Calculated properties

Within RPBE on rescaled r2SCAN geometries, Cl at a vacancy trap on the N sublattice of hexagonal TaN in P-6m2, #187 (Cl adjacent to 6 Ta and 8 N) (remark: not checked against measurements; the small cell strains the interstitial, raising its energy) is found to have a binding energy of interstitial Cl to the vacancy (positive if they attract, without zero-point energy) of 7.83 eV and a binding energy of interstitial Cl to the vacancy (positive if they attract, with zero-point energy from r2SCAN) of 7.83 eV.

Cl at a vacancy trap on the Nb sublattice of hexagonal NbB2 in P6/mmm, #191 (Cl adjacent to 10 B and 2 Nb) was studied in RPBE on rescaled r2SCAN geometries (remark: not checked against measurements; the real crystal is probably full of vacancies, unlike this ideal one; the small cell strains the interstitial, raising its energy), where its binding energy of interstitial Cl to the vacancy (positive if they attract, without zero-point energy) equals 4.99 eV and its binding energy of interstitial Cl to the vacancy (positive if they attract, with zero-point energy from r2SCAN) equals 5.02 eV.

Within r2SCAN meta-GGA, Cl at a vacancy trap on the Nb sublattice of tetragonal NbAl3 in I4/mmm, #139 (nearest neighbors of Cl: 8 Al) (remark: not checked against measurements) is found to have a binding energy of interstitial Cl to the vacancy (positive if they attract, without zero-point energy) of 4.74 eV and a binding energy of interstitial Cl to the vacancy (positive if they attract, with zero-point energy) of 4.76 eV.